DFT results

Crystal; Symmetry; System; Method; Result
Ag2CoFeO4; R-3m; gap: HSE06, wavelength: 193, thickness: 500; r2SCAN+U; computed Kane energy at the minimum direct band gap 0.03 eV
brookite (O2Ti); -; gap: HSE06, wavelength: 589, thickness: 500; r2SCAN; computed Kane energy at the minimum direct band gap 0.00 eV
orthorhombic CuO2Sr; -; -; r2SCAN+U; "computed Kane energy at the minimum direct band gap 0.00 eV; computed absorption onset offset E_onset − Eg 0.06 eV; birefringence at 589 nm 1.249; optical constant n at 589 nm 2.68"
SrTiO3; R-3c; gap: G0W0, wavelength: 193, thickness: 500; r2SCAN; computed Kane energy at the minimum direct band gap 0.00 eV
Br3F13Sr2; P-1; gap: own, wavelength: 589, thickness: 500; r2SCAN; computed Kane energy at the minimum direct band gap 0.00 eV
3R-CuFeO2; -; -; r2SCAN+U; "computed Kane energy at the minimum direct band gap 0.27 eV; computed absorption onset offset E_onset − Eg 0.15 eV; birefringence at 589 nm 0.276; optical constant n at 589 nm 2.77"
SeSiTe; C2/m; -; r2SCAN+rVV10; computed Kane energy at the minimum direct band gap 0.03 eV
Cs11BaYZr5As12; P1; -; r2SCAN; computed Kane energy at the minimum direct band gap 0.04 eV
LiMg4Au3Al4O12; C2/m; -; r2SCAN; computed Kane energy at the minimum direct band gap 0.14 eV
CaNb2O4; Pbcm; -; r2SCAN+rVV10; computed Kane energy at the minimum direct band gap 1.47 eV
GaN3; I4/mcm; -; r2SCAN; computed Kane energy at the minimum direct band gap 1.74 eV
InS9; R-3; gap: HSE06, wavelength: 589, thickness: 500; r2SCAN; computed Kane energy at the minimum direct band gap 0.07 eV
Mg6MnS8; Fm-3m; -; r2SCAN; computed Kane energy at the minimum direct band gap 0.07 eV
Cd6Cs6Te11; Pmc21; gap: HSE06, wavelength: 589, thickness: 500; r2SCAN+rVV10; computed Kane energy at the minimum direct band gap 0.00 eV
As4Cs8KSb4YZr3; C2; -; r2SCAN; computed Kane energy at the minimum direct band gap 0.00 eV
BaMg2P2; P-3m1; -; r2SCAN; computed Kane energy at the minimum direct band gap 2.58 eV